Calculated properties

When YIn3AlN5 (Imm2) is calculated with DD-PBE0, the calculated minimum direct band gap is 1.395 eV.